DFT results

monoclinic CuZnF<sub>4</sub> (copper zinc fluoride) (C2/c), (101) face, top layer 2 F, then CuZn, from the bulk band edges | HSE06 | ionization energy: 9.6 eV
KAlH4P4O14 (P-1), (010) surface, ending in half a plane of KH2 over O, from the bulk band edges | HSE06 | ionization energy: 7.7 eV
monoclinic Sr<sub>2</sub>GdSbO<sub>6</sub> (P2<sub>1</sub>/c), (001) face, top layer 2 O, then GdSb, from the bulk band edges | r2SCAN | ionization energy: 5.7 eV
BaCr2O7 (C2/c), (010) surface, ending in 2 O over 4 O, 2 O and 2 Cr, from the bulk band edges | HSE06 | ionization energy: 9.6 eV
příbramite (copper antimony diselenide), (102) face, top layer Se, then 2 Cu, from the bulk band edges | HSE06 | ionization energy: 5.2 eV; vs experiment: CuSbSe2 (Pnma): ionisation energy = 4.88 eV (hydrazine solution-processed film)
monoclinic lanthanum fluoride molybdate (C2/m), (001) face, top layer O, then Mo, from the bulk band edges | HSE06 | ionization energy: 9.7 eV
hexagonal K<sub>6</sub>Na<sub>3</sub>AlSb<sub>4</sub> (potassium sodium aluminum antimonide) (P6<sub>3</sub>/mmc), (10-10) face, top layer Na, then Al, from the bulk band edges | HSE06 | ionization energy: 3.0 eV
monoclinic Y<sub>4</sub>TiO<sub>4</sub>Se<sub>4</sub> (C2/m), (001) face, top layer Se, then Ti, from the bulk band edges | HSE06 | ionization energy: 6.4 eV
CuP15 (P-1), (1-10) surface, ending in P over P, P, 2 P, P and P, from the bulk band edges | r2SCAN+rVV10 | ionization energy: 5.6 eV
monoclinic In<sub>2</sub>Sn<sub>3</sub>S<sub>7</sub> (indium tin sulfide) (P2<sub>1</sub>/m), (102) face, top layer S, then S and InSnS<sub>2</sub>, from the bulk band edges | HSE06 | ionization energy: 5.5 eV
rhombohedral RbScO<sub>2</sub> (rubidium scandium oxide) (R-3m), (10-14) face, top layer O, then RbSc, from the bulk band edges | HSE06 | ionization energy: 4.5 eV
triclinic MgV<sub>4</sub>O<sub>10</sub> (magnesium vanadium oxide) (P-1), (01-1) face, top layer O (out of VO), then V (out of VO) and O, from the bulk band edges | r2SCAN+U | ionization energy: 7.3 eV
monoclinic Zn<sub>2</sub>WO<sub>4</sub> (zinc tungsten oxide) (C2/c), (110) face, top layer Zn, then O, from the bulk band edges | r2SCAN+U | ionization energy: 4.2 eV
tetragonal HZO (P4/nbm), (111) face, top layer O, then 2 O, from the bulk band edges | HSE06 | ionization energy: 8.2 eV
tetragonal CoSb<sub>2</sub>O<sub>4</sub> (P4<sub>2</sub>/m), (210) face, top layer a half-occupied layer of Co, then SbO<sub>2</sub>, from the bulk band edges | r2SCAN+U | ionization energy: 5.6 eV
monoclinic lithium hexahydroxostannate (P2<sub>1</sub>/c), (001) face, top layer H, then O, from the bulk band edges | r2SCAN | ionization energy: 6.6 eV
monoclinic Mg<sub>2</sub>PdF<sub>8</sub> (magnesium palladium fluoride) (C2/m), (021) face, top layer F, then MgF<sub>2</sub>, from the bulk band edges | HSE06 | ionization energy: 11.3 eV
LaY3O6 (Ia-3), (110) surface, ending in YO over O and Y2O2, from the bulk band edges | HSE06 | ionization energy: 5.8 eV
orthorhombic Ag<sub>2</sub>SnTeS<sub>2</sub> (Imm2), (010) face, top layer Ag, then S, from the bulk band edges | HSE06 | ionization energy: 5.7 eV
monoclinic Cs<sub>4</sub>PbO<sub>4</sub> (cesium lead oxide) (P2<sub>1</sub>/c), (100) face, top layer Cs, then Cs and O, from the bulk band edges | r2SCAN+rVV10 | ionization energy: 3.0 eV
Tl2PtCl6 (Fm-3m), (110) surface plane, outermost layer 2 Cl, subsurface Tl2PtCl2, from the bulk band edges | HSE06 | ionization energy: 7.8 eV
orthorhombic ZnSiN2 (Pna21), (010) surface, ending in N over ZnSi, from the bulk band edges | r2SCAN | ionization energy: 6.6 eV
Ca3AsN (Pm-3m), (110) surface, ending in half a plane of Ca over CaAsN, from the bulk band edges | HSE06 (remark: The ionisation energy lies outside the usual range, so it may be wrong) | ionization energy: 1.9 eV
monoclinic potassium dodecafluoro-closo-dodecaborate (C2/c), (010) face, top layer 2 F, then a half-occupied layer of K and 2 F, from the bulk band edges | r2SCAN | ionization energy: 6.2 eV